Computed values

compound  case  theory  remark  breaking Si-Cl bond distance at the TS [angstrom]  net atomic Bader charges summed over the adsorbate in the transition state [e]  ΔE_ZPE‡ for the forward reaction [eV]
surface reaction SiCl3* → SiCl2* + Cl* on nickel-terminated δ-Ni2Si(100) (axes b < a < c) precovered with 13.4 silicon atoms/nm²  slab cell with a surface area of 1.05 nm²  rev-vdW-DF2  the barrier may be too high, as the path starts above the reactants' lowest state; the saddle has no imaginary mode on a rigid slab; the surface itself rearranges  2.29  -0.40  -0.02